First-principles data

Within HISS, ruthenium substituting for silicon in 3C-SiC (spin magnetic moments of 1 and 0 μB in charge states +1 and 0, respectively) (remark: from an extrapolated curve; such barriers missed their lab check, and real ones can be far lower) is found to have a classical capture barrier from the configuration-coordinate curves (hole capture at charge 0) of 0.59 eV. Within HISS, a complex of magnesium substituting for hafnium and interstitial hydrogen in monoclinic HfO$_{2}$ (spin magnetic moments of 0 and 1 μB in charge states +1 and 0, respectively) (remark: one charge is never the lowest (negative U); one vibration describes it poorly; from an extrapolated curve; such barriers missed their lab check, and real ones can be far lower) is found to have a classical capture barrier from the configuration-coordinate curves (electron capture at charge +1) of 0.00 eV and a Marcus capture barrier (electron capture at charge +1) of 0.01 eV. Selenium substituting for oxygen in monoclinic Ga$_{2}$O$_{3}$ (O site type: 3 × Ga at mean 1.91 Å, spin polarization 1 μB at q = +1 and 0 μB at q = 0) was studied in HISS (remark: one charge is never the lowest (negative U); the host also self-traps holes; such barriers missed their lab check, and real ones can be far lower), where its classical capture barrier from the configuration-coordinate curves (hole capture at charge 0) equals 0.26 eV and its Marcus capture barrier (hole capture at charge 0) equals 0.18 eV. Within HISS, a complex of substitutional indium and interstitial nickel in diamond cubic Si (total magnetic moment 1 μB for q = 0 and 0 μB for q = -1, metastable configuration at q = -1) (remark: such barriers missed their lab check, and real ones can be far lower) is found to have a classical capture barrier from the configuration-coordinate curves (electron capture at charge 0) of 0.17 eV, a Marcus capture barrier (electron capture at charge 0) of 0.16 eV and a Marcus capture barrier (hole capture at charge -1) of 1.95 eV. Within DFT-r2SCAN, interstitial O in HfZrO4 in Pc (net spin 1 μB at charge +1 and 0 μB at charge 0) (remark: one charge is never the lowest (negative U); from an extrapolated curve; such barriers missed their lab check, and real ones can be far lower) is found to have a classical capture barrier from the configuration-coordinate curves (electron capture at charge +1) of 2.44 eV. Within DFT-HSE06, gold substituting for zirconium in monoclinic ZrO$_{2}$ in P2$_{1}$/c (total magnetic moment 1 μB for q = -2 and 0 μB for q = -3, metastable configuration at q = -2) (remark: it has rearranged away from the named sites; one vibration describes it poorly; the host also self-traps holes; such barriers missed their lab check, and real ones can be far lower) is found to have a classical capture barrier from the configuration-coordinate curves (hole capture at charge -3) of 1.12 eV and a Marcus capture barrier (hole capture at charge -3) of 0.24 eV.